Computed values

Crystal & Space group & Case & Method & Remark & Result \\
\hline
BiSbO$_4$ (bismuth antimonate) & I4$_1$/a & - & PET-OMat-S+D3(BJ) (machine-learned potential) & - & highest zone-centre vibration of the computed cell 689.9 cm⁻¹ \\
RbOsF6 & R-3m & - & HSE & doubtful & largest spin moment on one atom 1.726 μB; hole mass (harmonic mean over directions) 6.547 m_e \\
RbCu$_4$P$_3$ & R$\bar{3}$m & - & GGA-PBEsol & without LO-TO splitting & highest zone-center phonon 340 cm-1 \\
Sr$_3$S$_2$Te & P$\bar{3}$m1 & - & PET-OMAD-S (machine-learned potential) & - & elastic constant C44 37.01 GPa; Poisson's ratio (Hill average) 0.238; longitudinal speed of sound in a polycrystal 4.403 km/s; transverse speed of sound in a polycrystal 2.580 km/s; elastic Debye temperature 275.9 K \\
Sn$_2$O$_3$ (tin sesquioxide) & C2/m & +2% biaxial strain in the (001) plane, other dimensions held & rVV10 & - & energy relative to the unstrained cell 5.407 meV/atom; mean in-plane stress, positive in tension 2.531 GPa \\
Al$_4$N$_2$PAs & I$\bar{4}$2m & - & r²SCAN & - & formation energy -0.79 eV/atom \\
HgZn$_2$S$_3$ & R3m & - & mTASK & - & computed band gap 2.14 eV \\
RbKAuAs & P2$_1$/m & -0.75% biaxial strain in the (010) plane & r²SCAN & - & computed smallest direct gap 1.208 eV \\